At the rev-vdW-DF2 level, MeCN adsorbed on bare Cu(111) (molecularly adsorbed at 1.14 per nm²) shows a closest bonding distance of adsorbate N to surface Cu of 1.99 angstrom.